* Mg5Rh6Sn (Cmmm), (010) surface, 13.1 Å film: PBEsol work function Φ 4.32 eV